DFT results

## reaction in which the F⁻ anion splits the Si–O bond of SiF3–OSn(OH)3 (a cluster model of tin silicate) in water, 3 further explicit waters, etchant at 1 mol/L, associative path
ωB97M-V/C-PCM//B3LYP-D4 results
remark: this method missed its lab check; in ωB97M-V/SMD it lies below a neighboring minimum, so is no barrier from that side; includes the metal's uptake of water; the metal may hold too few waters; forms with a further bridge, which can be much lower, were left out
Gibbs free energy of the fourth transition state (H transfer) relative to the separated reactants at 25 °C: -90.0 kJ/mol

## gaseous IrO(C2H4)(acac), acac: acetylacetonate
ωB97M-V//ωB97X-D3(BJ) results
spin multiplicity of the ground state: 3

## Hf0.75Zr0.25O2:Ga (Pca2₁, 6.25% cation-site substitution, 1.56% of O sites vacant for charge balance), stress-free, one quasi-random Hf23Zr7Ga2O63 cell, uniform polarization reversal with oxygen crossing the cation planes, through Pbcm
LDA results
remark: not checked against measurements
ΔE_sw (switching barrier): 141.7 meV per formula unit
energy of the switched state relative to the initial state, with the dopant sites unchanged: 5.2 meV per formula unit
half the switched polarization along c: 70.1 μC/cm2

## AlH(CH3) on Al/Ir-terminated IrAl(110) with 9.8 preadsorbed F atoms/nm², 1.02 nm² cell
rev-vdW-DF2 results
remark: the surface itself rearranges; the layer rearranges into a higher form than its reference, and a lower one may exist; the layer has a lower arrangement that the search missed; the search may have missed a lower arrangement of the layer; may include a further rebuilding of the surface
total net Bader charge summed over the adsorbate atoms: 1.44 e
ΔWF on adsorption: -0.60 eV
highest unscaled harmonic adsorbate frequency ω_max: 3033 cm-1